* Hf<sub>2</sub>O (Pnnm): mTASK density of states within about 0.4 eV of the Fermi level 0.265 states/eV per atom
* Mg<sub>3</sub>WRh<sub>4</sub> (I4/mmm), neutral Rh-on-W antisite defect, 32-atom cell: r2SCAN density of states within about 0.4 eV of the Fermi level 0.429 states/eV per atom